When substitutional Cl on the Cu site at the coincidence-site-lattice interface between Al-terminated θ-CuAl2(001) and bilayer graphene (area per solute 1.08 nm², commensurate at 3:20 surface cells, twist angle of 15°, in-plane strains of 3.5% and -0.4% in the graphene) is calculated with r²SCAN+rVV10 (remark: not checked against measurements; an idealized interface, with no sites tried inside the graphene), the free-surface segregation energy from its most stable form, off the lattice sites beside an empty Cu site, in bulk CuAl2 (negative if bound) (solute on the CuAl2 fracture surface) is -3.07 eV.